Computed values

HSE06 hybrid DFT gives a C atom (bonded to 4 Si at 1.81 to 1.99 Å; 1.8 Å from the defect's centre; 1.2 Å into the 4H-SiC from the interface at the Si face (0001) of 4H-SiC) at a Si dangling bond (backed by three C) (charge +1; 1.1 Å into the 4H-SiC from the interface at the Si face (0001) of 4H-SiC) in a stack of SiO2/4H-SiC stack with (0001) and (000-1) interfaces (model 2) (remark: one small model of the interface) a ground-state IAO charge of C of -1.07 e.